Calculated properties

Within EAM (force field), Ag3AuMg in Cmcm (remark: doubtful: it relaxed to a cell whose proportions differ from the given one's by over 8%) is found to have a volume of 17.8 Å³ per atom.
Within r²SCAN, a neutral Si-on-Ge antisite (Si_Ge) in ordered Si0.5Ge0.5 in Pmmn (32-atom supercell, Ge-rich conditions) is found to have a formation energy of -0.06 eV.
A neutral Al vacancy (site 4 of 4) in AgAl7 in P4/mmm (32-atom cell, Al-rich) was studied in r2SCAN+SOC (remark: doubtful: it includes the strain energy of another functional's geometry), where its formation energy equals 0.64 eV.
Within optB88-vdW, a neutral S vacancy (site 2 of 9) in a sheet of HfSn4S9Se (30-atom cell) (remark: doubtful) is found to have an ionization energy of 5.75 eV.
Mo2NbO10V in P4mm was studied in DFT-LDA, where its density of states within about 0.4 eV of the Fermi level equals 0.295 states/eV per atom, its spin polarisation near the Fermi level equals -0.27 % and its largest spin moment on one atom equals 0.471 μB.
A neutral In vacancy defect (Vac_In) (4-fold site) in BiCuIn4Se8 in R3m (calculated in a cell of 28 atoms) was studied in optB86b-vdW (remark: doubtful: the moment doesn't fit the electron count, so bands are partly filled on this k-mesh), where its net spin moment of the cell equals 0.714 μB and its largest spin moment on one atom equals 0.089 μB.
Within r²SCAN, the (100) surface of FrGaP in Immm (5.8 Å film) is found to have a density of states within about 0.2 eV of the Fermi level of 0.540 states/eV per atom.
Within GGA-PBEsol, inverse perovskite Ba3PbO in Pm-3m is found to have a longitudinal speed of sound in a polycrystal of 3.358 km/s, a transverse speed of sound in a polycrystal of 2.004 km/s and an elastic Debye temperature of 208.6 K.
Within HSE, Ag4AuIn in P3m1 is found to have a density of states within about 0.2 eV of the Fermi level of 0.254 states/eV per atom.
Within GGA-PBEsol, a substitutional Cd impurity at the In site (Cd_In) in InLaPdPt in R3m (on 1 of 8 sublattice sites) is found to have a density of states within about 0.4 eV of the Fermi level of 0.486 states/eV per atom.
The (110) surface of Y4Au3Zn in P4/mmm (10.1 Å film) was studied in vdW-DF-cx (remark: doubtful: it includes the strain energy of another functional's geometry), where its surface energy equals 1.43 J/m².
Zr2PtGe2 in C2/m was studied in PET-MAD-S 1.6 (machine-learned potential), where its formation energy equals -0.98 eV per atom.
A (001) film of TiTaSn (about 7 Å thick, with Pb for the outermost Sn) was studied in PBEsol+DMFT, where its largest lasting moment of a d shell in the paramagnet equals 0.203 μB, its largest instantaneous moment of a d shell equals 1.651 μB and its mass enhancement of the quasiparticles equals 1.142.
A substitutional Cd impurity at the Al site (Cd_Al) (10-fold site) in Al2Pd in Pnma (on 1 of 16 sublattice sites) was studied in GGA-PBEsol, where its substitution energy equals 0.40 eV.
Within MEAM (force field), CoFe2MnNi6 in P2_1/m is found to have a shear modulus (Hill average) of 77.82 GPa, a Young's modulus (Hill average) of 204.8 GPa, a highest zone-centre vibration of the computed cell of 297.0 cm⁻¹, an energy of mixing from MnFe3Ni6 and MnCo3Ni6 in the P21/m structure of -10.55 meV/atom, a Poisson's ratio (Hill average) of 0.316 and a longitudinal speed of sound in a polycrystal of 5.844 km/s.
Within r²SCAN, Co3Ni2Rh in P3m1 is found to have a transverse speed of sound in a polycrystal of 3.163 km/s and an elastic Debye temperature of 469.0 K.